DFT results

[DFT-LDA] CdIn2S4 in Fd-3m: m_e* = 0.10 m_0 [measured: electron mass 0.18 m_e]
[TASK] AgKO2 in Pmmm, biaxial ε_∥ = -2%, (001) plane: m_e* = 1.01 m_0